Simulation summary

[r2SCAN meta-GGA] monoclinic Y5HfP6 [C2/m, No. 12]: Y 4d contribution to N(EF) in states per eV per Y atom = 0.22, Hf 5d contribution to N(EF) in states per eV per Hf atom = 0.33, P 3p contribution to N(EF) in states per eV per P atom = 0.064
[r2SCAN meta-GGA] L21 Co2ZrGa: net magnetization = 0.00 μ_B/atom
[r2SCAN meta-GGA] orthorhombic Ca3Pt2P3 [Cmcm, No. 63]: number of electrons in occupied 5d states per Pt atom = 9.2, occupied Pt 5d band centre relative to EF = -3.73 eV, number of electrons in occupied 3p states per P atom = 4.2, occupied P 3p band centre relative to EF = -3.63 eV
[r2SCAN+rVV10] monoclinic Rb2Au2PaTe4 [C2/m, No. 12]: electron effective mass mn* (density of states) = 11 m₀, effective density of states in the conduction band at 300 K = 9.7e+20 cm^-3, splitting between the lowest CB and the next like-spin CB = 0.11 eV, hole mass = 7.0 m₀, density-of-states mass md* for holes = 7.1 m₀, effective density of states at the valence band edge at 300 K = 4.8e+20 cm^-3
[r2SCAN meta-GGA] tetragonal Pt4Zn3In [I4/mmm, No. 139]: density of states at the Fermi energy = 0.20 per eV per atom
[r2SCAN meta-GGA] tetragonal Hf2FeNi [P4/mmm, No. 123]: intensity reflection coefficient at 450 nm = 42 %, intensity reflection coefficient at 550 nm = 48 %, intensity reflection coefficient at 633 nm = 46 %, intensity reflection coefficient at 650 nm = 46 %
[r2SCAN meta-GGA] tetragonal bilayer strontium ruthenate: normalized volume derivative of the magnetic moment, (V/M)(dM/dV) = 0.20, bulk modulus under hydrostatic loading = 157 GPa
[r2SCAN meta-GGA] orthorhombic CaAcAsH2 [Cmcm, No. 63]: average atomic basin volume of calcium from Bader analysis = 13.6 Å^3, average atomic basin volume of actinium from Bader analysis = 25.6 Å^3, average atomic basin volume of arsenic from Bader analysis = 37.5 Å^3, average atomic basin volume of hydrogen from Bader analysis = 10.6 Å^3
[r2SCAN+rVV10] triclinic Li2PbPuCl8 [P-1, No. 2]: effective density of states at the valence band edge at 300 K = 7.1e+19 cm^-3, VB1–VB2 splitting in the spin channel of the VBM = 0.31 eV, depth of the opposite-spin valence-band top below the VBM = 0.23 eV
[HSE06 hybrid DFT] monoclinic HI3O8 [P21/c, No. 14]: calculated band gap Eg = 3.72 eV
[r2SCAN meta-GGA] ScSi [Pnma]: elastic constant C44 = 73.2 GPa, elastic constant C55 = 74.6 GPa, elastic constant C66 = 108 GPa
[r2SCAN meta-GGA] MgAg5Sb [P4/mmm]: zz component of the Mg electric-field-gradient tensor in its principal axis system = -0.25 ×10²¹ V/m², η of the EFG at Mg = 0.00, Mg quadrupolar coupling constant CQ (absolute value) = 1.22 MHz, highest Mg NQR frequency = 0.366 MHz, zz component of the Sb electric-field-gradient tensor in its principal axis system = 7.69 ×10²¹ V/m², η of the EFG at Sb = 0.00